DFT results

With r²SCAN, we obtain for Ba2Pd4AgSn3 [#115] an interband ε_2 at 0.5 eV of 73, an interband ε_2 at 0.75 eV of 45, an interband ε_2 at 1 eV of 23, an interband ε_2 at 1.25 eV of 19, an interband ε_2 at 1.5 eV of 14 and an interband ε_2 at 2 eV of 8.5.